(010) PdIn2 surface (No. 70), 9.8 Å thick
functional: r2SCAN+SOC
calculated electronic band gap: 0.00 eV

TiS2 (titanium(IV) sulfide) (No. 87), neutral S-on-Ti antisite defect (S_Ti), periodic cell with 36 atoms
functional: r2SCAN meta-GGA
mean outward relaxation of the nearest neighbours around the defect: 0.031 Å
largest displacement magnitude among host-lattice atoms: 0.162 Å